- monoclinic CaGeIrO5 (#15): DFT (r2SCAN) ΔE to next VB (same spin) 0.01 eV
- monoclinic PuPdCd2O6 (#12): DFT (r2SCAN) ΔE to next VB (same spin) 0.03 eV
- Ba4Mn3O10 (Cmce): r2SCAN+U ΔE to next VB (same spin) 0.00 eV
- orthorhombic MnSrF4 (#36): r2SCAN+U ΔE to next VB (same spin) 0.00 eV
- orthorhombic MnBiCsSe3 (#63): r2SCAN+rVV10 ΔE to next VB (same spin) 0.08 eV
- orthorhombic AgSr2F6 (#64): DFT (r2SCAN) ΔE to next VB (same spin) 0.00 eV, energy distance to the opposite-spin VBM 0.62 eV
- LiAg2PdCl6 (P1): DFT (r2SCAN) ΔE to next VB (same spin) 0.01 eV
- cubic FeBiBa2O6 (#225): r2SCAN+U ΔE to next VB (same spin) 0.52 eV
- monoclinic CoAgTeO6 (#9): r2SCAN+U ΔE to next VB (same spin) 0.37 eV
- Na2NbF6 (P42/mnm): DFT (r2SCAN) ΔE to next VB (same spin) 0.00 eV
- monoclinic NpPbNa2S4 (#10): DFT (r2SCAN) ΔE to next VB (same spin) 0.21 eV
- Rb3CePr2S6 (C2/m): r2SCAN+rVV10 ΔE to next VB (same spin) 1.96 eV, energy distance to the opposite-spin VBM 1.94 eV